{"formula": "amorphous InGaZnO4", "case": "O atom (bonded to 2 In and 2 Zn; 3.80 Å from the defect) at interstitial H (charge +1; as a hydroxyl; nearest metals Ga at 2.6 Å, In at 2.6 Å, Zn at 2.6 Å, Zn at 2.9 Å and Ga at 3.2 Å)", "xc": "LAK on r²SCAN geometries", "remark": "such values missed their lab check; a learned potential made the glass; includes a lasting rearrangement of the glass", "¹⁷O quadrupolar coupling constant C_Q [MHz]": -2.83}
{"formula": "amorphous In-Zn-O with In:Zn = 1:1", "case": "O atom (neighbours In at 2.07 Å (which has 5 O), Zn at 2.12 Å (4 O), In at 2.21 Å (6 O), In at 2.55 Å (5 O); 2.93 Å from the defect) at an O vacancy (charge +2; the missing O was bonded to 3 In; nearest metals In at 1.9 Å, In at 2.1 Å, In at 2.6 Å, Zn at 2.9 Å and Zn at 3.3 Å)", "xc": "DFT-r2SCAN", "remark": "such values missed their lab check; a learned potential made the glass", "¹⁷O quadrupolar coupling constant C_Q [MHz]": -2.57, "quadrupole asymmetry parameter η": 0.69}
{"formula": "amorphous In-Ga-Zn oxide (In:Ga:Zn = 2:1:1)", "case": "O atom (bonded to 2 In and 2 Zn; to 2 In and 1 Zn without the defect; 2.93 Å from the defect) at interstitial H (charge -1; as H on metal; nearest metals Ga at 1.6 Å, Zn at 2.4 Å, In at 2.7 Å, In at 3.3 Å and In at 3.3 Å)", "xc": "LAK on r²SCAN geometries", "remark": "such values missed their lab check; a learned potential made the glass; usually not the lowest form at this charge", "¹⁷O quadrupolar coupling constant C_Q [MHz]": 3.52}
{"formula": "amorphous In-Ga-Zn oxide (In:Ga:Zn = 1:1:2)", "case": "O atom (bonded to 2 In and 2 Zn; 2.30 Å from the defect) at an O vacancy (charge +2; the missing O was bonded to 1 In and 3 Zn; nearest metals Zn at 2.0 Å, Zn at 2.0 Å, Zn at 2.3 Å, In at 2.4 Å and In at 3.3 Å)", "xc": "HSE06 on r²SCAN geometries", "remark": "such values missed their lab check; a learned potential made the glass; includes a lasting rearrangement of the glass", "¹⁷O quadrupolar coupling constant C_Q [MHz]": -2.38}
{"formula": "amorphous In-Ga-Zn oxide (In:Ga:Zn = 3:1:2)", "case": "O atom (bonded to 2 In and 1 Zn; to 2 In and 2 Zn without the defect; 2.88 Å from the defect) at an O vacancy holding two H (charge 0; as two H on metals; the missing O was bonded to 2 In and 1 Ga; nearest metals In at 1.8 Å, Ga at 2.1 Å, In at 2.4 Å, Ga at 3.1 Å and Zn at 3.4 Å)", "xc": "LAK on r²SCAN geometries", "remark": "such values missed their lab check; a learned potential made the glass; includes a lasting rearrangement of the glass; the sign means little, as η is near 1", "¹⁷O quadrupolar coupling constant C_Q [MHz]": 4.62}